Computed values

ordered Sn₀.₇₅Ge₀.₂₅ in No. 115 was studied in MACE-MPA-0 (machine-learned potential), where its ΔH_mix from the Fd3̄m end members Ge and Sn equals 40.49 meV per atom.